r²SCAN+rVV10 gives C2H9GeNO in Pnma a mean Bader basin volume (N) of 11.0 Å³, a mean Bader basin volume (H) of 8.2 Å³, a mean Bader basin volume (Ge) of 13.2 Å³, a mean Bader basin volume (C) of 9.0 Å³ and a mean Bader basin volume (O) of 13.8 Å³. r2SCAN meta-GGA gives ZrIr2In7 in I4/mmm an elastic constant (C11) of 163 GPa, an elastic constant (C12) of 62.9 GPa, an elastic constant (C13) of 78.2 GPa, an elastic constant (C33) of 158 GPa, an elastic constant (C44) of 47.3 GPa and an elastic constant (C66) of 40.4 GPa. r2SCAN meta-GGA gives Fe6AlSi in P4/mmm an interband ε2 (0.5 eV) of 44, an interband ε2 (0.75 eV) of 29, an interband ε2 (1 eV) of 22, an interband ε2 (1.25 eV) of 20, an interband ε2 (1.5 eV) of 19 and an interband ε2 (2 eV) of 18. r2SCAN meta-GGA predicts that Co3Ni13 in Amm2 has a plasma frequency of 5.92 eV, a rms Fermi velocity of 3.30 ×10⁵ m/s, a resistivity times mean free path of 7.73 ×10⁻¹⁶ Ω m², a lowest plasma frequency of 5.79 eV, a highest plasma frequency of 6.16 eV and a resistivity times mean free path along best axis of 6.71 ×10⁻¹⁶ Ω m². r²SCAN+rVV10 predicts that Zn2(O2)F4 in C2/m has a mean Bader charge (Zn) of 1.50 e, a mean Bader charge (O) of 0.00 e and a mean Bader charge (F) of -0.75 e. r²SCAN+rVV10 gives Cs3Pd2Cl7 in I4/mmm a magnetic moment of 0.00 μB per atom. r2SCAN meta-GGA predicts that HfMo5 in Cmmm has a mean Bader charge (Hf) of 1.12 e and a mean Bader charge (Mo) of -0.22 e. r2SCAN meta-GGA gives AcPtSn2 in Cmcm a resistivity times mean free path along worst axis of 40.0 ×10⁻¹⁶ Ω m². r2SCAN meta-GGA gives Ta3Nb2 in I4/mmm a unscreened plasma energy of free electrons of 8.45 eV, a least unscreened plasma energy over polarisations of 8.09 eV, a lowest plasmon of 13.79 eV, a plasmonic quality −ε1/ε2 at 633 nm of 0.32, a sunlight absorbed by an opaque piece of 32 % and a daylight through a 10 nm film of 36 %. r2SCAN meta-GGA gives Ru2AlAs in P4/mmm a quadrupole coupling size (Al) of 4.59 MHz, a highest NQR line (Al) of 1.38 MHz, a field gradient Vzz (As) of -1.26 ×10²¹ V/m², a field gradient's asymmetry (As) of 0.00, a quadrupole coupling size (As) of 9.48 MHz and a highest NQR line (As) of 4.74 MHz. r²SCAN+U+rVV10 gives MgNiBr4 in R-3m a mean Bader basin volume (Mg) of 5.7 Å³, a mean Bader basin volume (Ni) of 11.3 Å³ and a mean Bader basin volume (Br) of 33.3 Å³. r2SCAN meta-GGA gives CrIrPt2 in P4mm a volume of 14.4 Å³ per atom.